Calculated properties

Formula & Space group & System & Theory & Remark & Result \\
\hline
(100) monoclinic NaDyNiWO$_{6}$ surface & P2$_{1}$, monoclinic & O termination above O, O and Dy & r2SCAN+U & 4f moments left out & μ$_{loc}$ (topmost Ni atoms) 1.60 μ_B \\
tetragonal MnAl$_{3}$ intermetallic & I4/mmm, tetragonal & (112)-oriented surface, MnAl$_{3}$ termination above MnAl$_{3}$ & r2SCAN & - & μ$_{loc}$ (topmost Mn atoms) 3.32 μ_B \\
rhombohedral Ba$_{3}$AgUS$_{6}$ (barium silver uranium sulfide) & R$\bar{3}$c, rhombohedral & (11$\bar{2}$0)-oriented surface, 2 Ba termination above 2 S & r2SCAN+rVV10 & - & μ$_{loc}$ (topmost U atoms) 1.17 μ_B \\
monoclinic Ta$_{2}$MoO$_{6}$ (tantalum molybdenum oxide) & C2/m, monoclinic & (110)-oriented surface, O termination above O and Ta & r2SCAN & - & μ$_{loc}$ (topmost Mo atoms) 2.00 μ_B \\